HSE run on baddeleyite-type hafnium dioxide, H_i–S_O pair, O site type: 3 × Hf at mean 2.08 Å, spin polarization 0 μB at q = +3 and 1 μB at q = +2 (remark: it has rearranged away from the named sites; one charge is never the lowest (negative U); such values missed their lab check) finished: luminescence band width at 0 K for capture of an electron by the defect with charge +3 = 0.59 eV
HSE run on ordered Hf0.5Zr0.5O2 (#7), N_i, overall spin moment 0 μB when the defect charge is -1, 1 μB when it is -2 (remark: one charge is never the lowest (negative U); the host also self-traps holes; such values missed their lab check) finished: emission bandwidth at 0 K for hole capture by a center of charge -2 = 0.70 eV